With r2SCAN+rVV10, we obtain for C₈H₁₆N₂O₂S₂ in P2₁/c, #14 a modulus of the nitrogen nuclear quadrupole coupling e²Qq/h of 2.56 MHz, a highest nuclear quadrupole resonance frequency of nitrogen of 2.19 MHz, a S-site Vzz of -18.7 ×10²¹ V/m², an EFG asymmetry parameter η at the S site of 0.90, a modulus of the sulfur nuclear quadrupole coupling e²Qq/h of 31.4 MHz and a highest nuclear quadrupole resonance frequency of sulfur of 17.7 MHz.

With r2SCAN, we obtain for NaAlO2 in P41212 a modulus of the aluminum nuclear quadrupole coupling e²Qq/h of 1.60 MHz, a highest nuclear quadrupole resonance frequency of aluminum of 0.439 MHz, an O-site Vzz of 2.90 ×10²¹ V/m², an EFG asymmetry parameter η at the O site of 0.22, a modulus of the oxygen nuclear quadrupole coupling e²Qq/h of 1.79 MHz and a highest nuclear quadrupole resonance frequency of oxygen of 0.533 MHz.

Calculations on Ba₂Au₃Al₄Ge (barium gold aluminum germanide) in P-4m2, #115 with r2SCAN yield a modulus of the germanium nuclear quadrupole coupling e²Qq/h of 57.5 MHz and a highest nuclear quadrupole resonance frequency of germanium of 9.59 MHz.

With r2SCAN+rVV10, we obtain for BaGa2Te4 in Cccm a modulus of the gallium nuclear quadrupole coupling e²Qq/h of 3.00 MHz and a highest nuclear quadrupole resonance frequency of gallium of 1.53 MHz.

With r2SCAN, we obtain for TiAsSe in Immm, #71 a modulus of the arsenic nuclear quadrupole coupling e²Qq/h of 138 MHz, a highest nuclear quadrupole resonance frequency of arsenic of 70.2 MHz, a Se-site Vzz of -1.45 ×10²¹ V/m² and an EFG asymmetry parameter η at the Se site of 0.92.

With r2SCAN, we obtain for MoGeSi in P4/nmm a modulus of the germanium nuclear quadrupole coupling e²Qq/h of 12.8 MHz, a highest nuclear quadrupole resonance frequency of germanium of 2.13 MHz, a Si-site Vzz of -4.25 ×10²¹ V/m² and an EFG asymmetry parameter η at the Si site of 0.00.

With r2SCAN+rVV10, we obtain for C₈H₈BrNO₂ in P2₁/c, #14 a modulus of the bromine nuclear quadrupole coupling e²Qq/h of 547 MHz and a highest nuclear quadrupole resonance frequency of bromine of 275 MHz.